Calculated properties

r2SCAN run on Pt6ZnAl (P4/mmm) finished: shear modulus = 88 GPa, Young's modulus = 236 GPa
r2SCAN run on Os6Y2Sr2NaSi6 (Amm2, orthorhombic) (remark: with most of the surface rearranged) finished: elongation of the equilibrium shape = 1, flatness of the equilibrium shape = 8.83, share of the equilibrium shape on its main form of face = 82 %, mean surface energy of the equilibrium shape = 0.45 J/m², sphericity of the equilibrium shape = 0.48
r2SCAN run on Zr19Te20(001) surface (Pm, monoclinic) finished: surface energy = 0.87 J/m2
r²SCAN+U run on V3Ni2CuSr2O12 (C2/c, monoclinic) (remark: the magnetic order is undecided) finished: magnetic moment = 0.00 μB/atom
r2SCAN run on Be3Cu2Ni4Si3 (P-3m1, trigonal) finished: magnetic moment = 0.00 μB/atom
a learned potential, on slabs that it relaxed and DFT didn't run on SrNiO3 (Pnma) finished: mean surface energy of the equilibrium shape, from slabs that a learned potential relaxed and DFT didn't = 1.08 J/m², share of the equilibrium shape on its main form of face, from slabs that a learned potential relaxed and DFT didn't = 45 %, flatness of the equilibrium shape, from slabs that a learned potential relaxed and DFT didn't = 1.07, elongation of the equilibrium shape, from slabs that a learned potential relaxed and DFT didn't = 2.12, sphericity of the equilibrium shape, from slabs that a learned potential relaxed and DFT didn't = 0.86
r2SCAN run on PdNiTa (P4/nmm, tetragonal) finished: magnetic moment = 0.00 μB/atom
r2SCAN run on In3Tl2LiF12(0001) surface (R-3m, rhombohedral), alternative termination (remark: may be polar) finished: surface energy = 1.17 J/m2